{"formula": "Ga3AlAs2Sb2", "sg": "Pmm2", "xc": "PET-OMAD-S (machine-learned potential)", "formation energy [eV atom⁻¹]": -0.21}
{"formula": "In5Ga2As3P4", "sg": "R3m", "xc": "DFT (PBEsol)", "remark": "doubtful", "κ_L along the c axis at 300 K [W/(m K)]": 12.93}
{"formula": "InAl3N4", "sg": "Amm2", "case": "-2.4% uniaxial strain along [100], other dimensions held", "xc": "B1WC", "calculated smallest direct gap [eV]": 3.093}
{"formula": "Li2SrO2", "sg": "P-3m1", "xc": "DFT (PBEsol)", "remark": "without LO-TO splitting", "top zone-centre optical mode [cm^-1]": 543}
{"formula": "InGa4AlAs6", "sg": "P3m1", "xc": "DFT (PBEsol)", "stiffness matrix element C33 [GPa]": 146.2, "stiffness matrix element C44 [GPa]": 29.93, "Poisson's ratio (Voigt–Reuss–Hill average)": 0.262, "empirical Vickers hardness estimate [GPa]": 5.679, "v_L (polycrystal) [km s⁻¹]": 4.779, "polycrystalline shear wave velocity [km s⁻¹]": 2.713}
{"formula": "PtAu3", "sg": "P4/mmm", "xc": "HSE12s", "density of states N(E) averaged over approximately E_F ± 0.2 eV [states/eV per atom]": 0.284, "mean magnitude of the group velocity on the Fermi surface [10⁵ m/s]": 11.76}
{"formula": "AsTaO4", "sg": "I41/a", "xc": "DFT-LDA", "remark": "doubtful: it includes the strain energy of another functional's geometry", "formation energy [eV atom⁻¹]": -2.27}
{"formula": "Cd5SSe4", "sg": "R3m", "xc": "DFT-LDA", "hole conductivity effective mass (directional harmonic mean) [m₀]": 0.167, "VRH shear modulus G [GPa]": 15.98, "aggregate Young's modulus Y (VRH) [GPa]": 44.17, "stiffness matrix element C11 [GPa]": 88.82, "stiffness matrix element C12 [GPa]": 51.30}
{"formula": "CdSiN2", "sg": "I-42d", "case": "-1.2% biaxial strain in the (001) plane", "xc": "r2SCAN meta-GGA", "a-axis lattice constant [Å]": 4.744, "c-axis lattice parameter [Å]": 8.297, "crystallographic density D_x [g/cm^3]": 5.995, "mean nearest-neighbor separation [Å]": 1.874, "minimum distance from Cd to its nearest neighbors [Å]": 2.263, "maximum distance from Cd to its first-shell neighbors [Å]": 2.263}
{"formula": "Y2ZnIn", "sg": "P4/mmm", "case": "+2.4% uniaxial strain along [001]", "xc": "HISS", "calculated energy band gap [eV]": 0.00}
{"formula": "BaAgCl6", "sg": "R-3m", "xc": "r2SCAN meta-GGA", "density of states N(E) averaged over approximately E_F ± 0.2 eV [states/eV per atom]": 0.336}
{"formula": "P2Se5", "sg": "Fdd2", "xc": "DFT-LDA", "CBM effective mass [m₀]": 0.53}
{"formula": "ZrPt2Se6", "sg": "P-3m1", "case": "at 8 GPa", "xc": "HSE06+D3(BJ)", "calculated energy band gap [eV]": 0.00}
{"formula": "LuCu2", "sg": "Fd-3m", "xc": "WC", "density of states N(E) averaged over approximately E_F ± 0.2 eV [states/eV per atom]": 0.727}
{"formula": "Pb6S3Se2Te", "sg": "P3m1", "xc": "r2SCAN meta-GGA", "hole conductivity effective mass (directional harmonic mean) [m₀]": 0.517}
{"formula": "CaPtGeH", "sg": "P4/nmm", "xc": "HSE06 hybrid DFT", "calculated energy band gap [eV]": 0.00}
{"formula": "Ca2CuZn3", "sg": "R-3m", "xc": "MACE-MPA-0 (machine-learned potential)", "bulk elastic modulus [GPa]": 51}
{"formula": "Heusler FeCo2Ge", "case": "+1.6% uniaxial strain along [111], other dimensions held", "xc": "AM05+SOC", "density of states N(E) averaged over approximately E_F ± 0.2 eV [states/eV per atom]": 1.071, "largest on-site spin moment [μB]": 2.812, "maximum on-site orbital magnetic moment (absolute value) [μB]": 0.074}
{"formula": "Ag2PbBr4", "sg": "C2/m", "case": "+1.5% biaxial strain in the (010) plane", "xc": "RS-DDH", "calculated energy band gap [eV]": 4.08}
{"formula": "Y3NiIn2Al3", "sg": "P-62m", "xc": "DFT (PBEsol)", "remark": "without LO-TO splitting", "top zone-centre optical mode [cm^-1]": 322}
{"formula": "TaCuGe2", "sg": "P4/nmm", "xc": "r2SCAN meta-GGA", "a-axis lattice constant [Å]": 3.671, "c-axis lattice parameter [Å]": 8.940, "crystallographic density D_x [g/cm^3]": 10.74, "mean nearest-neighbor separation [Å]": 2.560}
{"formula": "SrMgPtGe2", "sg": "I-4m2", "case": "+2.25% biaxial strain in the (001) plane, other dimensions held", "xc": "r2SCAN meta-GGA", "lowest zone-centre optic mode frequency (negative when imaginary) [cm^-1]": 59.78}
{"formula": "Sr4CdHgAs4", "sg": "Cm", "case": "+1% biaxial strain in the (001) plane", "xc": "PET-OMat-S (machine-learned potential)", "remark": "without LO-TO splitting", "top zone-centre optical mode [cm^-1]": 161}
{"formula": "KTaO3", "sg": "Pm-3m", "case": "+2% uniaxial strain along [111], other dimensions held", "xc": "DFT (PBEsol)", "total energy per atom referenced to zero strain [meV atom⁻¹]": 5.162, "longitudinal stress in uniaxial tension (+) or compression (−) [GPa]": 6.445}
{"formula": "ZrNiCuSi2", "sg": "I-4m2", "xc": "DFT (PBEsol)", "density of states N(E) averaged over approximately E_F ± 0.2 eV [states/eV per atom]": 0.280, "VRH shear modulus G [GPa]": 90.85, "aggregate Young's modulus Y (VRH) [GPa]": 232.2, "stiffness matrix element C11 [GPa]": 264.5, "stiffness matrix element C12 [GPa]": 111.4, "stiffness matrix element C13 [GPa]": 133.0}
{"formula": "orthorhombic Bi2Se3", "xc": "r2SCAN+D3(BJ)", "calculated energy band gap [eV]": 1.30, "measured": "Bi2Se3 (tetradymite, R-3m): band gap 0.27 eV (298 K)"}
{"formula": "Co4HfZrGe4", "sg": "Cmmm", "xc": "HSE06 hybrid DFT", "density of states N(E) averaged over approximately E_F ± 0.4 eV [states/eV per atom]": 0.335, "VRH shear modulus G [GPa]": 99.76, "aggregate Young's modulus Y (VRH) [GPa]": 253.7, "highest Γ-point phonon frequency of the simulation cell [cm^-1]": 349.6, "enthalpy of mixing ΔH_mix from the I4/mmm end members Co2ZrGe2 and Co2HfGe2 [meV atom⁻¹]": -0.064, "Poisson's ratio (Voigt–Reuss–Hill average)": 0.271}
{"formula": "Zr4N", "sg": "Pm-3m", "xc": "DFT-LDA", "density of states N(E) averaged over approximately E_F ± 0.2 eV [states/eV per atom]": 0.763}
{"formula": "SrMg2Rh", "sg": "R3m", "xc": "r2SCAN meta-GGA", "electrical resistivity at 300 K [μΩ cm]": 21.7}
{"formula": "Sc2AlN3", "sg": "I4/mmm", "case": "+0.75% uniaxial strain along [001]", "xc": "GW (G0W0 from r2SCAN)", "calculated smallest direct gap [eV]": 1.566}
{"formula": "Mo3SnS7Se", "sg": "P3m1", "xc": "vdW-DF-cx", "density of states N(E) averaged over approximately E_F ± 0.4 eV [states/eV per atom]": 0.109}
{"formula": "BeCdZn3Se5", "sg": "Imm2", "xc": "DFT (PBEsol)", "formation energy [eV atom⁻¹]": -0.65}